First-principles data

InGa3Sb4 (P-43m), electrons; r²SCAN + SOC (remark: The undoped crystal's own electrons and holes change the coefficient by 10 μV/K or more up to 10¹⁸ per cm³ at 600 K and up to 10¹⁹ at 900 K, and the second set's often at heavier doping and lower temperature too. Those values hang on the gap, and on giving electrons and holes the same relaxation time. r2SCAN can close a real gap); Seebeck coefficient α for a doping density of 1e+18/cm³ at 300 K: -67 uV/K; Seebeck coefficient α for a doping density of 1e+19/cm³ at 300 K: -81 uV/K; Seebeck coefficient α for a doping density of 1e+20/cm³ at 300 K: -71 uV/K
rhombohedral Ba1 Ga2 O7 Sb2 (R32), n-type carriers; HSE06 + SOC; Seebeck coefficient α for a doping density of 1e+18/cm³ at 300 K: -608 uV/K; Seebeck coefficient α for a doping density of 1e+19/cm³ at 300 K: -410 uV/K; Seebeck coefficient α for a doping density of 1e+20/cm³ at 300 K: -212 uV/K; Seebeck coefficient α for a doping density of 1e+21/cm³ at 300 K: -45 uV/K
orthorhombic Ba2 Bi2 Ca1 (Cmc2$_1$), holes; HSE06 + SOC; Seebeck coefficient α for a doping density of 1e+18/cm³ at 300 K: 460 uV/K; Seebeck coefficient α for a doping density of 1e+19/cm³ at 300 K: 268 uV/K; Seebeck coefficient α for a doping density of 1e+20/cm³ at 300 K: 113 uV/K; Seebeck coefficient α for a doping density of 1e+21/cm³ at 300 K: 30 uV/K
chalcopyrite AgInSe2 (I-42d), holes; r²SCAN + SOC (remark: The undoped crystal's own electrons and holes change the coefficient by 10 μV/K or more up to 10¹⁸ per cm³ at 600 K and up to 10¹⁹ at 900 K, and the second set's often at heavier doping and lower temperature too. Those values, of which some even have their sign reversed, hang on the gap, and on giving electrons and holes the same relaxation time. r2SCAN usually makes a gap too narrow. HSE06 gives these bands a gap of 0.90 eV); Seebeck coefficient α for a doping density of 1e+18/cm³ at 300 K: 428 uV/K; Seebeck coefficient α for a doping density of 1e+19/cm³ at 300 K: 247 uV/K; Seebeck coefficient α for a doping density of 1e+20/cm³ at 300 K: 124 uV/K; Seebeck coefficient α for a doping density of 1e+21/cm³ at 300 K: 56 uV/K